Within DFT-PBEsol, monoclinic Al$_{2}$S$_{3}$ (Cc) is found to have an average distance from the S site to the atoms in its nearest-neighbour shell of 2.270 Å. Within rev-vdW-DF2, monoclinic PtSbS$_{3}$ (C2/m) is found to have an average distance from the S site to the atoms in its nearest-neighbour shell of 2.694 Å. Within DFT-PBEsol, monoclinic AgLiP$_{2}$S$_{6}$ (C2) is found to have an average distance from the S site to the atoms in its nearest-neighbour shell of 2.076 Å. Within DFT-r2SCAN, monoclinic ordered Zr$_{1.5}$Ti$_{0.5}$O$_{3}$S (Pm) is found to have an average distance from the S site to the atoms in its nearest-neighbour shell of 2.527 Å. brezinaite (Cr3S4) (C2/m) was studied in DFT-PBE (remark: not the ground state), where its average distance from the S site to the atoms in its nearest-neighbour shell equals 2.439 Å. Pb2TeS5 (C2/c) was studied in DFT-PBEsol, where its average distance from the S site to the atoms in its nearest-neighbour shell equals 2.408 Å. monoclinic ordered ScGa$_{0.5}$Al$_{0.5}$S$_{3}$ (Cm) was studied in DFT-r2SCAN, where its average distance from the S site to the atoms in its nearest-neighbour shell equals 2.439 Å. K3GaS3 (P21/c) was studied in DFT-PBE, where its average distance from the S site to the atoms in its nearest-neighbour shell equals 2.337 Å. monoclinic Ge$_{2}$Sb$_{2}$S$_{5}$ (Cm) was studied in DFT-r2SCAN, where its average distance from the S site to the atoms in its nearest-neighbour shell equals 2.798 Å. BiSbS3 (P21/m) was studied in PBE+D3(BJ), where its average distance from the S site to the atoms in its nearest-neighbour shell equals 2.816 Å. Within DFT-PBE, monoclinic Ta$_{3}$SbS$_{10}$ (Pm) is found to have an average distance from the S site to the atoms in its nearest-neighbour shell of 2.562 Å. Within PBE+D3(BJ), monoclinic As$_{2}$S$_{3}$ (C2/m) is found to have an average distance from the S site to the atoms in its nearest-neighbour shell of 2.572 Å.